First-principles data

rhombohedral Mo6CuZn3N2 (No. 155) by r²SCAN -> V/N 13 Å^3/atom
tetragonal KCo2ThN2 (No. 132) by r²SCAN -> V/N 17 Å^3/atom